DFT results

Q: What does r2SCAN+SOC give for La3GaTe6 (Cmc21)?
A: The valence spin splitting is 0.00 meV and the conduction spin splitting is 0.00 meV.

Q: What does r2SCAN+rVV10 give for PaAgNa2Se4 (P2/m)?
A: The nearest neighbours (Pa–Se) is 2.70 Å, the nearest neighbours (Ag–Se) is 2.82 Å and the nearest neighbours (Na–Se) is 2.89 Å.

Q: What does DFT-r2SCAN give for U3RhRb2O12 (R-3m)?
A: The sizes of spin moments (with spin-orbit coupling, Rh) is 0.49 μB.

Q: What does DFT-r2SCAN give for Ga5Ru6Mg (Immm)?
A: The shear modulus is 95.6 GPa, the Young's modulus is 247 GPa, the Poisson ratio is 0.29, the density is 9.86 g/cm³, the hydrostatic bulk modulus is 196 GPa and the universal anisotropy index is 0.33.